Simulation summary

DFT (r2SCAN) gives FeAsTe (space group #14) an ε∞ (r2SCAN) of 21.30.
DFT (r2SCAN) gives BaSe3 (barium triselenide) (space group #113) a lattice thermal conductivity along the most conductive direction at 300 K (BTE, r2SCAN) of 1.06 W/(m·K).